DFT results

amorphous oxide with a metal composition of In:Ga:Zn = 2:1:3, In atom (bonded to 6 O at 2.08 to 2.41 Å), non-defective cell, melt-quench realization 3 / HSE06 on r2SCAN geometries (remark: such values missed their lab check, which had only other elements; a learned potential made the glass) / ¹¹⁵In NMR quadrupolar coupling parameter C_Q: 207 MHz
amorphous InZnO_x (In/Zn = 2/1), In atom (bonded to 6 O; 3.78 Å from the defect) at interstitial H (charge -1; as a hydroxyl; nearest metals In at 2.6 Å, In at 2.8 Å, In at 2.8 Å, In at 2.8 Å and In at 3.2 Å) / HSE06 on r2SCAN geometries (remark: such values missed their lab check, which had only other elements; a learned potential made the glass; it may ionize in a larger cell; metals trap two of the electrons, and in HSE06 such forms are almost never as stable as charge +1; includes a lasting rearrangement of the glass) / ¹¹⁵In NMR quadrupolar coupling parameter C_Q: 160 MHz
amorphous In-Ga oxide (In:Ga = 1:1), In atom (bonded to 6 O at 2.06 to 2.42 Å), defect-free, quenched sample 5 / DFT (r2SCAN) (remark: such values missed their lab check, which had only other elements; a learned potential made the glass) / ¹¹⁵In NMR quadrupolar coupling parameter C_Q: -96 MHz / ηQ: 0.83
amorphous InGaO_x (In/Ga = 2/1), In atom (bonded to 5 O; 3.74 Å from the defect) (the higher in coupling of 2 such) at an O vacancy holding two H (charge 0; as two H on metals; the missing O was bonded to 2 In and 1 Ga; nearest metals Ga at 1.9 Å, In at 2.0 Å, In at 2.1 Å, In at 3.4 Å and In at 3.8 Å) / DFT (r2SCAN) (remark: such values missed their lab check, which had only other elements; a learned potential made the glass; the structure isn't a minimum in HSE06; includes a lasting rearrangement of the glass; the sign means little, as η is near 1) / ¹¹⁵In NMR quadrupolar coupling parameter C_Q: 358 MHz / ηQ: 0.97
amorphous InZnO_x (In/Zn = 1/5), In atom (bonded to 5 O; 3.58 Å from the defect) at interstitial H (charge +1; as a hydroxyl; nearest metals Zn at 2.2 Å, Zn at 2.3 Å, Zn at 2.4 Å, Zn at 2.5 Å and Zn at 2.6 Å) / DFT (r2SCAN) (remark: such values missed their lab check, which had only other elements; a learned potential made the glass) / ¹¹⁵In NMR quadrupolar coupling parameter C_Q: 157 MHz / ηQ: 0.56
amorphous InZnO_x (In/Zn = 1/3), In atom (bonded to 5 O; 2.71 Å from the defect) at interstitial H (charge +1; as a hydroxyl; nearest metals Zn at 2.3 Å, In at 2.5 Å, In at 2.5 Å, In at 2.7 Å and In at 2.8 Å) / DFT (r2SCAN) (remark: such values missed their lab check, which had only other elements; a learned potential made the glass) / ¹¹⁵In NMR quadrupolar coupling parameter C_Q: -190 MHz / ηQ: 0.66
amorphous InGaO_x (In/Ga = 1/5), In atom (bonded to 5 O; 2.66 Å from the defect) at interstitial H (charge -1; as a hydroxyl; nearest metals Ga at 2.6 Å, In at 2.7 Å, Ga at 2.8 Å, Ga at 2.9 Å and Ga at 3.2 Å) / HSE06 on r2SCAN geometries (remark: such values missed their lab check, which had only other elements; a learned potential made the glass; metals trap two of the electrons, and in HSE06 such forms are almost never as stable as charge +1; includes a lasting rearrangement of the glass) / ¹¹⁵In NMR quadrupolar coupling parameter C_Q: -355 MHz
a-In₂O₃, In atom (bonded to 4 O; 3.12 Å from the defect) at interstitial H (charge -1; as H on metal; nearest metals In at 1.9 Å, In at 2.8 Å, In at 2.8 Å, In at 3.1 Å and In at 3.5 Å) / HSE06 on r2SCAN geometries (remark: such values missed their lab check, which had only other elements; a learned potential made the glass; usually not the lowest form at this charge) / ¹¹⁵In NMR quadrupolar coupling parameter C_Q: -206 MHz